DFT results

CoNi3Ag4Cu8 [P3m1, No. 156] was studied in r2SCAN, where its DOS within ~0.4 eV of E_F equals 0.563 states/eV per atom, its near-E_F spin polarization equals -38.60 %, its max. atomic spin moment m_s equals 2.041 μB and its enthalpy of mixing ΔH_mix from the P3m1 end members CoAgCu2 and NiAgCu2 equals -2.104 meV atom⁻¹.
Within PBE, a thin (11-20)-oriented layer of lithium gallium telluride (~11 Å thick, indexed on the ordered crystal's axes, outermost Te replaced by Se) is found to have an IP of 5.22 eV.
Within PBE, N-site C in Li4NF [I4_1/a, No. 88] (site fraction 1/8) is found to have a net magnetic moment of the simulation cell (spin only) of 1 μB and a max. atomic spin moment m_s of 0.200 μB.
Within PBE+D3(BJ), a neutral Pd-on-Ta antisite in Ta2PdS6 [C2/m] (27-atom cell, from the pure elements) is found to have a formation enthalpy of 4.41 eV.
Ga substituting for Ge (site 2 of 2) in 4H-Ge [P63/mmc] (under -3% of biaxial strain in the (0001) plane, 3.12% Ga) was studied in PBE, where its a-axis lattice constant equals 3.951 Å, its unit cell dimension c equals 13.51 Å, its mean dopant–neighbour distance over the 4 closest atoms equals 2.435 Å and its per-atom volume change ΔV/V_0 equals 0.150 %.
Within LDA, HPbOBr(100) surface [Pnma, No. 62] (10.9 Å thick film) is found to have an electron affinity χ of 4.14 eV.
Within PBEsol, a neutral Si interstitial in β-NaFeO2-type magnesium silicon nitride (vs. pure elements, 32 atoms/cell) is found to have a formation enthalpy of 7.74 eV.
Within TPSS, SrHg [R-3m] is found to have a DOS within ~0.4 eV of E_F of 0.647 states/eV per atom.